Fe4Si7 (P-4c2) | r2SCAN meta-GGA | density 5.40 g/cm³ | energy above competing phases 193 meV/atom | cohesive energy 4.76 eV/atom | states at Fermi level 0.20 per eV per atom